Simulation summary

underdense amorphous InGaZnO4 of density 5.53 g/cm³, O atom (bonded to 3 In and 1 Zn; 3.54 Å from the defect) at interstitial H (charge -1; as a hydroxyl; nearest metals Zn at 2.4 Å, Zn at 2.5 Å, Zn at 2.6 Å, In at 3.3 Å and Ga at 3.4 Å) / r2SCAN (remark: not checked against measurements; a learned potential made the glass; it may ionize in a larger cell; metals trap two of the electrons, and in HSE06 such forms are almost never as stable as charge +1; includes a lasting rearrangement of the glass; without the cell's charged background, about 0.2 eV higher per unit of positive charge; with the core hole its sign may differ) / initial-state ΔBE(O 1s) vs. the O mean in the defect-free film: 0.06 eV / initial-state O 1s core-level shift (CLS) from the same atom's binding energy in the pristine structure: 0.03 eV